{"formula": "linzhiite (iron disilicide)", "xc": "TM", "D(E) averaged from about 0.2 eV below to about 0.2 eV above E_F [states/eV per atom]": 0.400, "Fermi-surface average of v_F [10⁵ m/s]": 2.433}